Computed values

1. Li4ZrTiO6 (space group C2): PBE+U (remark: doubtful: it includes the strain energy of another functional's geometry) Li2ZrO3–Li2TiO3 mixing energy (C2/c endmembers as reference) 4.119 meV per atom